Computed values

Task: estimate the r2SCAN result for a neutral O-site vacancy in 2H delafossite CuYO2 (μ_O at the O-rich limit).
Answer: energy of formation 5.6 eV

Task: estimate the r2SCAN+rVV10 result for cubic SnLu3C (110) in Pm-3m.
Answer: surface energy 1.7 J m⁻²

Task: estimate the HSE06 result for Ba2Be2P3 in C2/m.
Answer: calculated band-gap energy 0.0 eV

Q: What does PBEsol give for CuNbO3 in C2/m?
A: The total magnetic moment per atom is 0.0 Bohr magnetons per atom.